Cs2 Na1 Sb1 [P63/mmc] | r2SCAN+rVV10 | Bader volume averaged over Cs sites: 43.3 Å³ | Bader volume averaged over Na sites: 14.4 Å³ | Bader volume averaged over Sb sites: 72.8 Å³
Ca2 Ge1 Ni3 [P63/mmc] | DFT-r2SCAN | Vzz(Ca): 0.06 ×10²¹ V/m² | quadrupole asymmetry parameter for calcium: 0.00 | magnitude of the Ca quadrupole coupling constant: 0.054 MHz | frequency of the uppermost Ca NQR line: 0.012 MHz | Vzz(Ni): -2.52 ×10²¹ V/m² | quadrupole asymmetry parameter for nickel: 0.12
Ta4GaGe [P4/mcc] | DFT-r2SCAN | Vzz(Ta): 12.5 ×10²¹ V/m² | quadrupole asymmetry parameter for tantalum: 0.10 | magnitude of the Ta quadrupole coupling constant: 958 MHz | frequency of the uppermost Ta NQR line: 205 MHz | Vzz(Ga): 7.32 ×10²¹ V/m² | quadrupole asymmetry parameter for gallium: 0.00
Co6 Ti5 Zn1 [Immm] | DFT-r2SCAN | Vzz(Zn): -0.72 ×10²¹ V/m² | quadrupole asymmetry parameter for zinc: 0.42 | magnitude of the Zn quadrupole coupling constant: 2.12 MHz | frequency of the uppermost Zn NQR line: 0.618 MHz
Al1 Gd3 Mn1 S7 [P63] | DFT-HSE06 | theoretical smallest direct gap: 2.89 eV
C11H12ClF3N2O2RuS [P-1] | r2SCAN+rVV10 | Bader volume averaged over Cl sites: 31.4 Å³ | Bader volume averaged over F sites: 15.2 Å³
Cu1 O9 P2 Zn3 [C2/m] | DFT-r2SCAN | Cu 3d electron count per atom (filled states): 9.2 | normalized first moment of the occupied Cu 3d projected density of states about the VBM: -1.91 eV | Zn 3d electron count per atom (filled states): 9.9 | normalized first moment of the occupied Zn 3d projected density of states about the VBM: -4.67 eV | P 3p electron count per atom (filled states): 1.0 | normalized first moment of the occupied P 3p projected density of states about the VBM: -6.04 eV
Ag10 Ga1 In6 [P-31m] | DFT-r2SCAN | Bader volume averaged over Ag sites: 19.8 Å³ | Bader volume averaged over In sites: 19.6 Å³ | Bader volume averaged over Ga sites: 21.2 Å³
FeCO3 [C2/c] | r2SCAN+U | Weiss temperature θW: -29 K; vs experiment: FeCO3 (R-3c): Curie-Weiss temperature -14 K (susceptibility fit above TN)
Au1 In3 Pd5 [P63/mcm] | DFT-r2SCAN | L* value: 79 | colour parameter a*: 3 | colour coordinate b*: 7 | C*: 8
Ag1 Br4 Li1 Pb1 [Imma] | r2SCAN+rVV10 | electron density-of-states effective mass: 1.2 m_e | CB effective density of states at 300 K: 3.2e+19 per cm³ | energy of the next conduction band above the lowest one: 0.14 eV | hole eff. mass: 2.7 m_e | density-of-states mass md* for holes: 5.5 m_e | effective valence band density of states (300 K): 3.3e+20 per cm³
ZrTaSn [I4/mmm] | DFT-r2SCAN | ΔEf: -0.4 eV per atom